Computed values

| Compound | Symmetry | Theory | ΔEf [eV/atom] |
|---|---|---|---|
| Be3O(BO3)Br | C2 | r2SCAN+rVV10 | -2.5 |
| monoclinic Rb₂KYF₆ | - | r²SCAN | -3.6 |
| CsCaAs | P4/nmm | r2SCAN+rVV10 | -1.1 |
| ZrVNiB₆ | Pmma, no. 51 | r²SCAN | -0.6 |